ordered In₀.₇₅Ga₀.₂₅Se₀.₇₅S₀.₂₅ (space group Pmc2₁), 2D form, 2-layer-thick film; r2SCAN+D4 (remark: doubtful); VBM depth below vacuum 6.0 eV
sodium calcium phosphide NaCaP (space group F-43m), (110) slab, film 14.2 angstroms in thickness; r2SCAN+D3(BJ); VBM depth below vacuum 4.0 eV
alpha-SnO (space group P4/nmm), 2D form, 3-layer-thick film; LDA; VBM depth below vacuum 4.6 eV [lab value: SnO (P4/nmm): ionisation energy 4.65 eV (film, p-type, measured in air, photoelectron spectroscopy in air)]
ordered Sn₀.₅Si₁.₅GeC (110) surface (space group Fmm2), film 12.3 angstroms in thickness; HSE06; VBM depth below vacuum 5.0 eV
InSbSe, Pb substituting for Sb (site 2 of 2) in a sheet, 1 in 12; HSEsol (remark: doubtful); VBM depth below vacuum 5.4 eV
ordered WS₁.₅Te₀.₅ (space group P2/m), 2D form, 3-layer-thick film; rev-vdW-DF2 (remark: doubtful); VBM depth below vacuum 4.2 eV
scheelite-type CsTcO4 (space group I41/a), (001) surface, 7.0 Å film; r2SCAN; VBM depth below vacuum 7.5 eV
RbZnI3 (space group C2/m), (001) surface, 17.5 Å film; PBEsol; VBM depth below vacuum 5.7 eV